When a Si dangling bond (backed by two C and one O) with added H near the interface of SiO2 on 3C-SiC(001) (0.8 Å into the 3C-SiC from interface 2) is calculated with HSE06 (remark: one site in one model; a lower structure may be missing; this method missed its lab check), the binding energy (positive if bound) relative to interstitial H 3.5 Å into the 3C-SiC (Fermi level at the VBM of 3C-SiC) is -0.18 eV, the binding energy (positive if bound) relative to interstitial H 3.5 Å into the 3C-SiC (Fermi level at mid-gap of 3C-SiC) is 2.04 eV and the binding energy (positive if bound) relative to interstitial H 3.5 Å into the 3C-SiC (Fermi level at the CBM of 3C-SiC) is 2.99 eV.